DFT results

| Formula | Space group | Method | Formation energy from the elements [eV/atom] |
|---|---|---|---|
| MgSc<sub>2</sub>S<sub>3</sub> | Immm | r2SCAN | -1.90 |
| PtAlGe | F-43m | r2SCAN | -0.69 |